- amorphous SiO2 with 4.1 OH/nm², reaction [C4H9O3P]H* + Ru(EtCp)(dmpd) → [C4H9O3P]Ru(EtCp)* + Hdmpd (Ru(EtCp)(dmpd) = (2,4-dimethylpentadienyl)(ethylcyclopentadienyl)ruthenium) at a full inhibitor layer of butylphosphonic acid (bound by BuPO3H2 + OH* → PC4H10O3* + H2O; 3.4 per nm²), 1.45 nm² surface unit cell: HSE06-D3(BJ)//r2SCAN+rVV10 (remark: not checked against measurements; one patch of a glass that a learned potential made; the separated products may be too high; the slab has a lower form) ΔE_rxn (separated reactants → separated products) 1.17 eV
- amorphous InGaZnO4 (cooled at 3 K/ps), O atom (bonded to 1 In, 2 Ga and 1 Zn; 2.75 Å from the defect) at interstitial H (charge +1; as a hydroxyl; nearest metals Ga at 2.5 Å, Ga at 2.6 Å, In at 2.6 Å, In at 2.7 Å and In at 2.7 Å): r²SCAN (remark: not checked against measurements; a learned potential made the glass; without the cell's charged background, about 0.2 eV higher per unit of positive charge; with the core hole its sign may differ) initial-state O 1s core-level binding energy shift relative to the O average in the defect-free film 0.26 eV, change in the atom's initial-state O 1s binding energy on introducing the defect 0.27 eV
- hexagonal AlN (aluminum nitride) [P63mc], γ-line for a rigid shift of 1/3[-1-123] on the (11-22) plane, slip between atomic layers separated by 1.01 Å: LDA on r2SCAN geometries (remark: not checked against measurements) unstable SFE with out-of-plane relaxation only 3898 mJ/m²
- vapor-phase oxidative addition (OA) step RhCl(CO) + H2 → RhH2Cl(CO): ωB97M-V//ωB97X-D3(BJ) (remark: this method missed its lab check on transition metals' reaction enthalpies) heat of reaction ΔH at 298 K -103.6 kJ/mol, reaction Gibbs energy Δ_rG at 100 °C and 1 bar -60.7 kJ/mol, reaction Gibbs energy Δ_rG at 200 °C and 1 bar -49.1 kJ/mol, reaction Gibbs energy Δ_rG at 300 °C and 1 bar -37.3 kJ/mol, reaction Gibbs energy Δ_rG at 400 °C and 1 bar -25.5 kJ/mol
- V_O–N complex near the a-HfO2/a-InGaZn4O7 interface, depth in a-InGaZn4O7 = 2.7 Å, relative to interface 1: r²SCAN (remark: one site in one model; the glass itself may hold the carrier; the same calculation in HSE06 missed its lab check) thermodynamic charge-state transition energy (0/-1) measured from the valence band top of amorphous InGaZn4O7 1.17 eV
- asymmetrical [110] tilt boundary (-1 1 11)∥(-7 7 5) (55.9° misorientation) in NiAl with the CsCl structure: PBEsol (remark: not checked against measurements) grain boundary energy 1 J m⁻²
- amorphous Al2O3 with 7.2 OH per nm², reaction [C4H10O3P]* + Mo(CO)6 → [C4H10O3P]Mo(CO)5* + CO at a full inhibitor layer of butylphosphonic acid (bound by BuPO3H2 + OH* → PC4H10O3* + H2O; 5.4 per nm²), 1.11 nm² cell, gas at 10 Pa: transition-state theory on ωB97M-V//r2SCAN+rVV10 (remark: not checked against measurements; a higher saddle may lie on the way; from a constrained structure, not a true saddle; one patch of a glass that a learned potential made; the constraint may raise the top; the reference layer relaxed to a lower form; the slab has a lower form; with estimated vibrations) log10 of the site-normalized net reaction rate in s⁻¹ at 150 °C, with competing channels neglected -21.8, log10 of the site-normalized net reaction rate in s⁻¹ at 250 °C, with competing channels neglected -17.7, log10 of the site-normalized net reaction rate in s⁻¹ at 350 °C, with competing channels neglected -14.9
- Si–C bond cleavage by aqueous OH⁻ in the low-k organosilicate cluster model Si(OSiH3)3-CH3, 3 additional explicit water molecules, 1 M etchant, associative mechanism: ωB97M-V/SMD//B3LYP-D4 (remark: this method missed its lab check; the change with temperature is unreliable; B3LYP-D4 and ωB97M-V disagree, so the saddle may be misplaced) largest free energy barrier at 80 °C measured from the reactants or any preceding minimum 144.9 kJ/mol, log10 of the per-bond transition state theory rate in s⁻¹ at 80 °C in 1 M etchant -8.6
- bcc-W(110)/fcc-Cu(111) interface at an interfacial N coverage of 7 atoms nm⁻², bottom layer named first, 14:18 surface-cell coincidence, residual strain ≤ 1.3%, close-packed rows at 6° to those of the preceding crystal: PBEsol + spin-orbit coupling + Landauer transport (remark: the same calculation in r2SCAN missed its lab check on sharp joins of pure metals; an idealized interface; a lower structure may exist) RA 1.80 fΩ m², mean electron reflection probability for incidence from the lower W 54.2 %, mean electron reflection probability for incidence from the upper Cu 69.2 %, Landauer conductance per unit area 0.3435 ×10¹⁵ S/m²
- tetragonal MoSi2 (molybdenum disilicide) [I4/mmm], C11b-type, [111] tensile loading, transverse and shear stresses relaxed: PBEsol true stress at 1% tensile strain 4.71 GPa, true stress at 2.5% tensile strain 11.2 GPa, true stress at 5% tensile strain 20.2 GPa, true stress at 7.5% tensile strain 27.1 GPa, true stress at 10% tensile strain 32.4 GPa
- the 180° domain wall on (11-20) in wurtzite Al0.750Sc0.125B0.125N, the armchair inversion boundary, one random arrangement of 240 sites: r2SCAN+rVV10 avg. Al bond length, mid-domain 1.894 Å, avg. Sc bond length, mid-domain 2.084 Å, avg. B bond length, mid-domain 1.622 Å, avg. Al bond length, DW region 1.889 Å, avg. Sc bond length, DW region 2.093 Å, avg. B bond length, DW region 1.580 Å
- interstitial Mo in amorphous HfSiO4, charge state 0, averaged over cells: r2SCAN+rVV10 on r2SCAN geometries (remark: not checked against measurements; a learned potential made the glass; charge or spin leaves the guest in some cells; an electronic state is unsure) barrier for 10 Å migration out of its deepest site 2.09 eV
- amorphous HfO2 with 6.7 OH/nm², H2O adsorbed on a full inhibitor layer of ethanol (bound by EtOH + OH* → C2H5O* + H2O; 5.9 per nm²), 1.19 nm² supercell, gas pressure 10 Pa: transition-state theory on ωB97M-V//r2SCAN+rVV10 (remark: r2SCAN+rVV10 missed its lab check on layers' densities and losses; one patch of a glass that a learned potential made; the reference surface relaxed to a lower form) log10 θ_eq of the intact molecule at 250 °C, neglecting reactions -1.9
- a free-standing (-101) film of 4 cation layers cut from monoclinic (P21/c) ZrO2, bare: LDA on r2SCAN+rVV10 geometries (remark: not checked against measurements; the film left that phase as it relaxed, and what it became depends on the search) surface excess energy per unit area relative to the parent crystal, averaged over both sides 1.418 J m⁻², energy measured from that of the bulk P21/c monoclinic structure 782.7 meV per cation, absolute electrostatic potential energy difference between the vacuum regions on either side of the slab 0.00 eV
- 9R lithium [R-3m]: PBEsol + Boltzmann transport phonon-limited electrical resistivity along a at 373 K 13.3 μΩ cm, phonon-limited electrical resistivity along c at 373 K 12.6 μΩ cm, ρ_ph,avg at 373 K (average over directions) 13.0 μΩ cm
- the reaction SiF2CH3* → SiFCH3* + F* on Si-terminated PtSi(011) (axes b < a < c): rev-vdW-DF2 (remark: this method missed its lab check) reaction barrier measured from the adsorbed reactant 0.59 eV
- a-InGaZnO (In:Ga:Zn = 2:1:2), O atom (bonded to 1 In, 2 Ga and 1 Zn; to 1 In and 2 Ga without the defect; 2.07 Å from the defect) at interstitial H (charge -1; as a hydroxyl; nearest metals Zn at 2.3 Å, In at 2.5 Å, Zn at 2.5 Å, In at 2.6 Å and Ga at 2.7 Å): r²SCAN (remark: not checked against measurements; a learned potential made the glass; it may ionize in a larger cell; metals trap two of the electrons, and in HSE06 such forms are almost never as stable as charge +1; includes a lasting rearrangement of the glass; without the cell's charged background, about 0.2 eV higher per unit of positive charge; with the core hole its sign may differ) initial-state O 1s core-level binding energy shift relative to the O average in the defect-free film -0.47 eV, change in the atom's initial-state O 1s binding energy on introducing the defect -0.08 eV
- silver replacing one silicon atom in the topmost atomic plane of the cobalt/silicon-terminated (100) surface of CoSi: RPBE on rescaled rev-vdW-DF2 geometries (remark: the same calculation in rev-vdW-DF2 missed its lab check on pure metals; the clean slab may be magnetic) ΔE_sub (Ag from Ag(s), Si to Si(s)) 1.71 eV
- a-GaZnO (Ga:Zn = 2:1), O atom (bonded to 2 Ga and 1 Zn; 3.49 Å from the defect) at an O vacancy holding one H (charge -1; as H on metal; the missing O was bonded to 2 Ga and 1 Zn; nearest metals Ga at 1.4 Å, Zn at 1.5 Å, Ga at 2.1 Å, Zn at 3.1 Å and Ga at 3.3 Å): r²SCAN (remark: not checked against measurements; a learned potential made the glass; metals trap two of the electrons, and in HSE06 such forms are almost never as stable as charge +1; without the cell's charged background, about 0.2 eV higher per unit of positive charge; with the core hole its sign may differ) initial-state O 1s core-level binding energy shift relative to the O average in the defect-free film 0.24 eV, change in the atom's initial-state O 1s binding energy on introducing the defect 0.00 eV
- gas-phase ion-pair formation e⁻ + SiH2(SMe) → SiH2⁺ + SMe⁻ + e⁻: PBE0-D3(BJ)//ωB97X-D3(BJ) (remark: not checked against measurements) thermochemical onset at 0 K 10.15 eV
- the gas-phase ion-pair formation e⁻ + SiF(OMe)2 → Si(OMe)2⁺ + F⁻ + e⁻: ωB97M-V//ωB97X-D3(BJ) (remark: not checked against measurements) thermochemical onset at 0 K 9.62 eV
- a 3-atom Ir cluster on Ti(0001), lowest flat-lying form: PBEsol (remark: includes a change of the slab's own moment; the program warned about an electronic state; the slab's magnetism may be an artefact) shortest Ir-Ir internuclear distance in the cluster 2.71 Å, shortest adsorbate–Ti(surface) distance 2.31 Å, sum of the Hirshfeld spin moments of the cluster atoms 0.0 Bohr magnetons, cluster–support adhesion energy, E_adh (gas-phase cluster fixed in the adsorbed geometry as reference, positive for binding) 20.77 eV
- 4H-SiC [P63mc], interstitial Fe, net spin 0 μB at charge +2 and 1 μB at charge +1, in a metastable form at charge +1: r²SCAN (remark: such values missed their lab check) emission FWHM at 0 K for electron capture in charge state +2 0.37 eV, spectral width of the emission at T = 0 K (h⁺ capture, initial q = +1) 0.39 eV
- bare W(100), one impact of a neutral 15 eV He atom, incident along the normal, on a line that passes 0.35 Å from W 1.5 Å below the top and 1.87 Å from W 3.1 Å below the top, slab at 0 K: r2SCAN molecular dynamics (remark: one trajectory, not a mean) kinetic energy of all atoms neither sputtered nor reflected at the end of the run (99 fs) 0.60 eV, final potential energy gain after 99 fs 0.81 eV, accumulated damping loss E_damp to the surrounding solid at the last time step (t = 99 fs) 0.09 eV